At the r2SCAN level, Ca2Rh5GaSi2 (P4/mbm) shows a per-atom electron population of the occupied Rh(4d) states of 8.6, an E_F-referenced center of mass of the occupied Rh 4d partial DOS of -2.74 eV, a per-atom electron population of the occupied Ga(4s) states of 1.2, an E_F-referenced center of mass of the occupied Ga 4s partial DOS of -7.02 eV, a per-atom electron population of the occupied Ga(4p) states of 2.3 and an E_F-referenced center of mass of the occupied Ga 4p partial DOS of -3.14 eV.
According to r2SCAN, tetragonal GeP (I4mm) has an average Bader volume of Ge of 15.6 Å3 and an average Bader volume of P of 20.1 Å3.